According to rev-vdW-DF2, the band of the bend of CH bonded to two C and Hf (mixed with the C-C stretch of CH bonded to two C and Hf; the 2nd highest in wavenumber of 5 such; 2 modes per cell) at the reacting site after the step O-Hf(C5H5)(NMe2)(OH)* + H2O → O-Hf(C5H5)(OH)2* + HNMe2 (earlier: HfCp(NMe2)3 binds at O-H and loses NMe2 as HNMe2, then H2O replaces the grafted group's NMe2 with OH, releasing HNMe2) on hydroxylated α-cristobalite SiO2(101) (single silanols, 4.9 OH/nm²) (1.6 nm² surface cell) (remark: such values missed their lab check in r2SCAN+rVV10; the product may have lower forms) has an intensity-weighted mean harmonic frequency of 1053 cm^-1.